Simulation summary

With r2SCAN+rVV10, we obtain for the reaction AlMe3 → AlMe2* + Me* (dissociative adsorption) on clean (0001) surface of Re (cell cross-section 1.05 nm² parallel to the surface) a d(Al–C) at the TS (bond cleaved) of 2.30 angstrom and a lower bound on the TS imaginary frequency of 95 cm-1.